{"formula": "tetragonal CoCu₈", "sg": "I4/mmm, No. 139", "case": "(001) face, 3.6 Å film", "xc": "HSE06", "remark": "doubtful: it includes the strain energy of another functional's geometry", "surface energy [J/m²]": 1.43}
{"formula": "hexagonal AlCa₃Na₃P₄", "sg": "P6₃mc, No. 186", "xc": "RS-DDH", "calculated widest gap near the Fermi level [eV]": 2.091, "calculated gap between filled and empty levels [eV]": 2.091}